First-principles data

Ba2Lu2O5 [P4/mmm], at 4 GPa by r²SCAN (remark: without LO-TO splitting) → maximum zone-center phonon frequency (no LO-TO splitting) 755 cm⁻¹
monoclinic ordered Ga0.25Al0.75N [C2/m, no. 12], -3% biaxial strain in the (001) plane by r²SCAN (remark: without LO-TO splitting) → maximum zone-center phonon frequency (no LO-TO splitting) 800 cm⁻¹
Na2InRhCl6 [R3] by PET-OMat-S+D3(BJ) (machine-learned potential) (remark: without LO-TO splitting) → maximum zone-center phonon frequency (no LO-TO splitting) 247 cm⁻¹
rhombohedral ordered GaP0.8Sb0.2 [R3m, no. 160], at 6 GPa by PET-MAD-S 1.6 (machine-learned potential) (remark: without LO-TO splitting) → maximum zone-center phonon frequency (no LO-TO splitting) 416 cm⁻¹
triclinic ordered Al0.75Ga0.25O [P1, no. 1], +1.2% uniaxial strain along [001] by GGA-PBEsol (remark: without LO-TO splitting) → maximum zone-center phonon frequency (no LO-TO splitting) 724 cm⁻¹
orthorhombic Sn3Si2C3 [Fmm2, no. 42] by PET-OMat-S (machine-learned potential) (remark: without LO-TO splitting) → maximum zone-center phonon frequency (no LO-TO splitting) 888 cm⁻¹
orthorhombic Cs2Y2CaMgSe6 [Amm2, no. 38] by PET-MAD-S 1.6 (machine-learned potential) (remark: without LO-TO splitting) → maximum zone-center phonon frequency (no LO-TO splitting) 332 cm⁻¹
fluorite-type PtAl2, +1.12% shear strain between [001] and [110] by GGA-PBEsol (remark: without LO-TO splitting) → maximum zone-center phonon frequency (no LO-TO splitting) 298 cm⁻¹
cubic MnRu2Bi [Fm-3m, no. 225], on the lattice of MnRu2Sb by HISS (remark: without LO-TO splitting) → maximum zone-center phonon frequency (no LO-TO splitting) 255 cm⁻¹
orthorhombic MoNb2TaC4 [Pmm2, no. 25] by PET-OMat-S (machine-learned potential) (remark: without LO-TO splitting) → maximum zone-center phonon frequency (no LO-TO splitting) 653 cm⁻¹
B2 NiMn by HSE (remark: without LO-TO splitting) → maximum zone-center phonon frequency (no LO-TO splitting) 256 cm⁻¹
trigonal MgHgZn2Te4 [P3m1, no. 156], -2% biaxial strain in the (0001) plane by PET-OMat-S (machine-learned potential) (remark: without LO-TO splitting) → maximum zone-center phonon frequency (no LO-TO splitting) 271 cm⁻¹